First-principles data

compound  case  functional  remark  electron work function [eV]  change in work function from the unmodified surface [eV]
Rh(111) + 1.3 O/nm² (adsorbed on the bare surface)  cell area 0.75 nm²  RPBE//r2SCAN+rVV10  its electronic state is in doubt; r2SCAN+rVV10 missed its lab check on level shifts; r2SCAN+rVV10's magnetism here may be an artefact  5.14  0.15